Computed values

Formula; System; Theory; Remark; Result
EtSH adsorbed on bare wurtzite ZnO(10-10); associative (non-dissociative) adsorption at 0.75 nm⁻²; rev-vdW-DF2//r2SCAN+rVV10; "not checked against measurements; at best metastable, as a reacted form is lower in r2SCAN+rVV10"; adsorption energy E_ads (negative = exothermic) -1.09 eV
WCl5 adsorbed on bare monoclinic HfO2(-111); coverage 0.76 per nm², intact; HSE06-D3//r2SCAN+rVV10; not checked against measurements; adsorption energy E_ads (negative = exothermic) -3.99 eV
Hf(OMe)4 adsorbed on amorphous SiO2 with 4.1 Si-CH3 per nm²; associative (non-dissociative) adsorption at 0.69 nm⁻²; rev-vdW-DF2//r2SCAN+rVV10; "not checked against measurements; one small patch, and a learned potential made the glass; counts from the monomer, though the vapour can be largely dimers"; adsorption energy E_ads (negative = exothermic) -0.68 eV
atomic N adsorbed on bare amorphous InGaZnO4; coverage 0.86 per nm²; r2SCAN+rVV10; "not checked against measurements; one small patch, and a learned potential made the glass; a bond of the surface opens"; "adsorption energy E_ads (negative = exothermic) -2.28 eV; adsorption energy relative to ½ N₂ 2.52 eV"
H₂S/fluorinated m-ZrO₂(1̄11) (18.0 F nm⁻²); associative (non-dissociative) adsorption at 0.75 nm⁻²; rev-vdW-DF2//r2SCAN+rVV10; "not checked against measurements; the surface is metastable, as it has a lower form; a bond of the surface opens"; adsorption energy E_ads (negative = exothermic) -0.54 eV
BF₃ bound to hydroxylated bixbyite-phase Y₂O₃(111), areal density of bridging OH 3.1/nm²; associative (non-dissociative) adsorption at 0.52 nm⁻²; ωB97M-V//r2SCAN+rVV10; not checked against measurements; adsorption energy E_ads (negative = exothermic) -3.11 eV
CO₂ adsorbed on amorphous Si₃N₄ with 4.3 NH₂ and 4.3 NH per nm²; associative (non-dissociative) adsorption at 0.86 nm⁻²; rev-vdW-DF2//r2SCAN+rVV10; "not checked against measurements; one small patch, and a learned potential made the glass; the surface is metastable, as it has a lower form; at best metastable, as a reacted form is lower in r2SCAN+rVV10"; adsorption energy E_ads (negative = exothermic) -0.38 eV
HCHO/NiAl(110) adsorption system with a bare substrate; associative (non-dissociative) adsorption at 1.08 nm⁻²; RPBE; the same calculation in r2SCAN+rVV10 missed its lab check; adsorption energy E_ads (negative = exothermic) -0.51 eV
SiH₄ adsorption on GaN(0001) covered by NH₂ on 0.75 and NH₃ on 0.25 of the top Ga atoms; associative (non-dissociative) adsorption at 0.95 nm⁻²; RPBE-D3//r2SCAN+rVV10; "not checked against measurements; the slab has an unscreened polarization field"; adsorption energy E_ads (negative = exothermic) -0.21 eV
adsorbed atomic hydrogen on the pristine β-Ga₂O₃(010) surface; surface coverage 0.73 /nm²; rev-vdW-DF2//r2SCAN+rVV10; "not checked against measurements; a self-trapped state could be lower; the gap nearly closes, so it's sensitive to the cell and method; the surface is metastable, as it has a lower form"; "adsorption energy E_ads (negative = exothermic) -2.89 eV; adsorption energy relative to ½ H₂ -0.46 eV"
HfI₄ adsorbate on a bare α-Al₂O₃(0001) slab; associative (non-dissociative) adsorption at 0.73 nm⁻²; rev-vdW-DF2//r2SCAN+rVV10; "not checked against measurements; at best metastable, as a reacted form is lower in r2SCAN+rVV10"; adsorption energy E_ads (negative = exothermic) -3.68 eV
SiMe4 adsorbed on Si(111), with one CH3 on each top Si atom; coverage 0.87 per nm², intact; RPBE-D3//r2SCAN+rVV10; not checked against measurements; adsorption energy E_ads (negative = exothermic) -0.29 eV